Computed values

SnSi4Ge5 [Cm], neutral Ge-site vacancy (site 3 of 5), 30-atom cell / PBE / theoretical E_gap (HOMO-LUMO): 0.000 eV
S phase (Al2CuMg), (001) surface, 3.5 Å film / PBEsol / density of electronic states g(E) within roughly 0.2 eV on either side of the Fermi level: 0.775 states/eV per atom
InSb (indium antimonide) [Cmcm] / PBE / a: 6.147 Å / b-axis lattice constant: 6.209 Å / c-axis length: 18.54 Å
(0001) tellurium-I surface, 11.9 Å film / HSE06 / CBM depth below vacuum: 4.89 eV; vs lab value: Te (P3121): electron affinity = 4.6 eV
(100) Ga3PtY surface [I-4m2], 6.1 Å film / PBEsol / mean nearest-neighbour (NN) spacing: 2.596 Å / slab thickness between the outermost nuclei: 5.002 Å / closest atom–atom distance: 2.465 Å
AlCuCoMn [P4mm] / PBEsol (remark: not the ground state) / total magnetic moment per atom: 1.13 μB per atom
Tl3AsSe3 (thallium arsenic selenide) [R3m], (11-20) surface, 9.8 Å film / PBEsol / CBM depth below vacuum: 3.63 eV
InSc2YN4 [I-4m2], neutral In-site vacancy, under -0.75% of biaxial strain in the (001) plane, 40-atom cell / LDA (remark: doubtful: the moment doesn't fit the electron count, so bands are partly filled on this k-mesh) / net spin magnetization integrated over the cell: 1.522 μ_B / max. atomic spin moment m_s: 0.165 μ_B
delta-GaSe [P63mc] / PBE+D3(BJ) / a: 3.778 Å / c-axis length: 31.83 Å / density: 5.019 g/cm³ / mean nearest-neighbour (NN) spacing: 2.467 Å / mean spacing of neighbouring layers: 7.958 Å; vs lab value: a = 3.755, c = 31.99 Å (δ, single crystal, X-ray diffraction); GaSe (hexagonal): density = 5.03 g/cm³ (300 K)
(0001) beta-germanium nitride surface, 4.7 Å film / PBE / CBM depth below vacuum: 5.77 eV
(10-10) Sn4Cu3Au surface [P-3m1], 7.4 Å film / PBE / mean nearest-neighbour (NN) spacing: 2.618 Å / slab thickness between the outermost nuclei: 5.849 Å / closest atom–atom distance: 2.522 Å
GaAlInSbAs2 [C2] / r2SCAN / formation enthalpy: -0.37 eV per atom
Sc5AlN6 [C2/m], (100) surface, 19.9 Å film / HSE06+D3(BJ) / ionization energy: 3.85 eV
TaWS2Se2 [P-6m2], neutral Ta vacancy, 24-atom cell, from the pure elements / SevenNet-l3i5 (machine-learned potential) (remark: doubtful: it includes the strain energy of another functional's geometry) / E_f: 4.79 eV
In3AlN4 [P-43m] / PBEsol / polycrystalline shear wave velocity: 3.199 km/s / Debye temperature derived from elastic moduli: 441.5 K
Ga3In2ScN6 [Cm] / PET-OMat-S (machine-learned potential) / G_Hill: 66.51 GPa / polycrystalline Young's modulus (Hill): 172.5 GPa / Voigt-Reuss-Hill Poisson ratio ν_VRH: 0.297 / polycrystalline P-wave velocity: 6.318 km/s / polycrystalline shear wave velocity: 3.396 km/s / Debye temperature derived from elastic moduli: 472.7 K
Pd (palladium) [Fm-3m], (001) surface, 3.9 Å film / PW91 / density of electronic states g(E) within roughly 0.2 eV on either side of the Fermi level: 2.060 states/eV per atom
AlScTl2F8 [I4/mmm] / PBE (remark: doubtful) / electron band mass: 0.53 m_0
Cs2HF [R-3m], (11-20) surface, 8.8 Å film / PBE / CBM depth below vacuum: 0.78 eV
(001) TiAg2BaSe4 surface [I222], 8.4 Å film / PBEsol / theoretical band gap E_g: 1.10 eV
α-MoO3 [Pnma] / r2SCAN+rVV10 / theoretical band gap E_g: 2.25 eV; vs lab value: band gap = 2.9 eV
1T-tin diselenide [P-3m1], sheet, 5 layers / PBE+D3(BJ) / electron band mass: 0.32 m_0
ScYF6 [C2] / SevenNet-l3i5+D3(BJ) (machine-learned potential) / volume: 18.8 Å³/atom
Cs2HfCl6 (cesium hafnium chloride) [Fm-3m], neutral Cs-site vacancy, 36-atom cell, from the pure elements / PET-OMat-S (machine-learned potential) / E_f: 3.79 eV